DFT results

O vacancy holding one H in amorphous In-Zn oxide (In:Zn = 2:1), charge state +1, H bonded to two In atoms (1.89 and 2.08 Å), closest O 2.67 Å away from H by DFT (r2SCAN) (remark: a learned potential made the glass; this method's wavenumbers just missed their lab check) => highest harmonic wavenumber of H 1258 cm^-1, net charge on H by Bader partitioning -0.45 e
V_OH defect (one H inside an O vacancy) in a-In-Ga-Zn-O with In:Ga:Zn = 10:1:1, charge state -1, H–Ga bond 1.63 Å, H–In bonds 2.19 and 2.40 Å, shortest H–O distance 2.59 Å by DFT (r2SCAN) (remark: a learned potential made the glass; this method's wavenumbers just missed their lab check) => highest harmonic wavenumber of H 1644 cm^-1, net charge on H by Bader partitioning -0.50 e
V_OH defect (one H inside an O vacancy) in a-In-Ga-Zn-O with In:Ga:Zn = 1:1:2, total charge -1, r(H–Ga) = 1.69 Å, r(H–Zn) = 1.72 Å, r(H···O) = 2.44 Å to the nearest O by DFT (r2SCAN) (remark: a learned potential made the glass; this method's wavenumbers just missed their lab check) => highest harmonic wavenumber of H 1592 cm^-1, net charge on H by Bader partitioning -0.46 e
H_O defect, a single H in place of O, in a-Ga2O3, total charge +1, r(Ga–H) = 1.54 Å, r(H···O) = 2.46 Å to the nearest O by DFT (r2SCAN) (remark: a learned potential made the glass; this method's wavenumbers just missed their lab check) => highest harmonic wavenumber of H 2011 cm^-1, net charge on H by Bader partitioning -0.38 e
interstitial H in amorphous In-Ga-Zn oxide (In:Ga:Zn = 5:1:6), charge -1, with H bonded to Zn at 1.66 Å, Zn at 1.72 Å, and 2.71 Å from the nearest O by DFT (r2SCAN) (remark: a learned potential made the glass; this method's wavenumbers just missed their lab check) => highest harmonic wavenumber of H 1538 cm^-1, net charge on H by Bader partitioning -0.44 e
O vacancy holding one H in amorphous In-Si oxide (In:Si = 14:1), net charge +1, H bridging three In atoms at 1.88, 2.00 and 2.29 Å, minimum H–O separation 2.46 Å by DFT (r2SCAN) (remark: a learned potential made the glass; this method's wavenumbers just missed their lab check) => highest harmonic wavenumber of H 1434 cm^-1, net charge on H by Bader partitioning -0.47 e
an O vacancy holding one H in amorphous In-Ga-Zn oxide (In:Ga:Zn = 2:1:1), charge -1, with H bonded to In at 1.87 Å, In at 2.06 Å, and 2.58 Å from the nearest O by DFT (r2SCAN) (remark: a learned potential made the glass; this method's wavenumbers just missed their lab check) => highest harmonic wavenumber of H 1325 cm^-1, net charge on H by Bader partitioning -0.50 e
H_O defect, a single H in place of O, in a-InGaZnO4, charge state +1, H bonded to two In atoms (1.92 and 1.98 Å), closest O 2.56 Å away from H by DFT (r2SCAN) (remark: a learned potential made the glass; this method's wavenumbers just missed their lab check) => highest harmonic wavenumber of H 1365 cm^-1, net charge on H by Bader partitioning -0.47 e
V_OH defect (one H inside an O vacancy) in a-In-Ga-Zn-O with In:Ga:Zn = 2:1:2, total charge +1, r(Ga–H) = 1.57 Å, r(H···O) = 2.52 Å to the nearest O by DFT (r2SCAN) (remark: a learned potential made the glass; this method's wavenumbers just missed their lab check) => highest harmonic wavenumber of H 1873 cm^-1, net charge on H by Bader partitioning -0.45 e
interstitial H in amorphous In-Ga-Zn-O with an In:Ga:Zn atomic ratio of 2:2:1, total charge -1, r(H–Zn) = 1.76 Å, r(H–In) = 1.83 Å, r(H···O) = 2.23 Å to the nearest O by DFT (r2SCAN) (remark: a learned potential made the glass; this method's wavenumbers just missed their lab check) => highest harmonic wavenumber of H 1594 cm^-1, net charge on H by Bader partitioning -0.44 e
interstitial H in amorphous In-Ga-Zn-O with an In:Ga:Zn atomic ratio of 4:2:3, total charge -1, r(H–Ga) = 1.81 Å, r(H–In) = 1.84 Å, r(H···O) = 2.31 Å to the nearest O by DFT (r2SCAN) (remark: a learned potential made the glass; this method's wavenumbers just missed their lab check) => highest harmonic wavenumber of H 1568 cm^-1, net charge on H by Bader partitioning -0.46 e
O vacancy holding one H in amorphous In-Zn oxide (In:Zn = 1:3), charge state +1, H bonded to two Zn atoms (1.69 and 1.79 Å), closest O 2.84 Å away from H by DFT (r2SCAN) (remark: a learned potential made the glass; this method's wavenumbers just missed their lab check) => highest harmonic wavenumber of H 1256 cm^-1, net charge on H by Bader partitioning -0.46 e
interstitial H in amorphous In-Ga-Zn-O with an In:Ga:Zn atomic ratio of 4:1:1, charge state -1, H–Zn bond 1.74 Å, H–In bonds 2.32 and 2.37 Å, shortest H–O distance 2.50 Å by DFT (r2SCAN) (remark: a learned potential made the glass; this method's wavenumbers just missed their lab check) => highest harmonic wavenumber of H 1223 cm^-1, net charge on H by Bader partitioning -0.51 e
H interstitial in an amorphous In-Ga mixed oxide (In:Ga = 1:5 by moles of metal), total charge -1, r(H–Ga) = 1.71 Å, r(H–In) = 1.80 Å, r(H···O) = 2.25 Å to the nearest O by DFT (r2SCAN) (remark: a learned potential made the glass; this method's wavenumbers just missed their lab check) => highest harmonic wavenumber of H 1773 cm^-1, net charge on H by Bader partitioning -0.46 e
interstitial H in amorphous In-Ga-Zn-O with an In:Ga:Zn atomic ratio of 3:1:1, total charge -1, r(H–Ga) = 1.67 Å, r(H–In) = 1.79 Å, r(H···O) = 2.35 Å to the nearest O by DFT (r2SCAN) (remark: a learned potential made the glass; this method's wavenumbers just missed their lab check) => highest harmonic wavenumber of H 2007 cm^-1, net charge on H by Bader partitioning -0.46 e
V_OH defect (one H inside an O vacancy) in a-In-Ga-Zn-O with In:Ga:Zn = 2:1:3, charge state +1, H bonded to two In atoms (1.89 and 2.08 Å), closest O 2.67 Å away from H by DFT (r2SCAN) (remark: a learned potential made the glass; this method's wavenumbers just missed their lab check) => highest harmonic wavenumber of H 1295 cm^-1, net charge on H by Bader partitioning -0.47 e